Computed values

GaN, layered hexagonal, buckling suppressed by constraint, cation-site dopants Zn (25%) and Ge (25%) (unstressed, disorder represented by a single Ga24Zn12Ge12N48 quasirandom cell) was studied in r²SCAN+rVV10, where its effective coordination number of N equals 3.5 and its mean bond length of N equals 1.936 Å.
An O atom (bonded to 4 Al at 1.77 to 2.15 Å; 4.8 Å from the defect's centre; 5.0 Å into the amorphous Al2O3 from the interface) at an O vacancy (charge +2; 0.8 Å into the amorphous Al2O3 from the interface) in a stack of cation-terminated In0.5Ga0.5As(001)/Al2O3 heterostructure was studied in r²SCAN ΔSCF on HSE06 geometries (remark: atoms' shifts narrowly missed their lab check; one small model of the interface; the alloy is an ordered stand-in; atoms move off their sites), where its core-level O 1s binding-energy shift (relative to the mean line inside the amorphous Al2O3 without the defect) equals 1.12 eV.
Within r²SCAN, Se_Si + H near the SiO2/Si(001) interface (3.7 Å deep in Si, measured from interface 1) (remark: one site in one model; not checked against measurements) is found to have a binding energy (positive if bound) relative to a free H atom (charge +1 before and after) of 2.67 eV, a binding energy (positive if bound) relative to a free H atom (charge 0 before and after) of 2.45 eV, a binding energy (positive if bound) relative to a free H atom (Fermi level at the VBM of Si) of 2.64 eV, a binding energy (positive if bound) relative to a free H atom (Fermi level at mid-gap of Si) of 2.67 eV and a binding energy (positive if bound) relative to a free H atom (Fermi level at the CBM of Si) of 2.56 eV.
Within r²SCAN+rVV10, the reaction Ta-N + HCl → Ta-Cl + H-N of one molecule with one Ta-N bond in Ta3N5 glass (at a typical 2.12 Å Ta–N bond (attacked Ta with CN = 6 to N, leaving N bound to 4 Ta, angles 88°, 99° and 171° to the bond), final state) (remark: a learned potential made the glass; other bonds change too; the molecule splits at another bond first; the attacked bond doesn't fully break) is found to have a distance from the attacked Ta to the leaving N of 2.37 Å, a distance from the attacked Ta to the molecule's Cl of 2.42 Å, a distance from the molecule's Cl to the transferred H of 3.53 Å and a distance from the leaving N to the transferred H of 1.03 Å.